DFT results

formula	space group	functional	result
K3 O17 Ti8	Cm	r2SCAN+U	formation energy per atom -3.14 eV atom⁻¹
GdCd3	P63/mmc	DFT (r2SCAN)	unscreened intraband plasma energy 3.97 eV; energy of the lowest plasmon mode 10.54 eV; quasi-static Q_LSPR (−ε_1/ε_2) at 633 nm 0.34; solar absorptance α_s (opaque) 35 %; daylight transmission at 10 nm thickness 29 %; hyperbolic window width 0.00 eV
Au7 Cu5 Sn1	Imm2	DFT (r2SCAN)	reflectance (λ = 450 nm) 62 %; reflectance (λ = 550 nm) 65 %; reflectance (λ = 633 nm) 71 %; reflectance (λ = 650 nm) 72 %
Cu4 Eu1 P3	P4/mmm	DFT (r2SCAN)	magnitude of the Cu quadrupole coupling constant 6.21 MHz; frequency of the uppermost Cu NQR line 3.24 MHz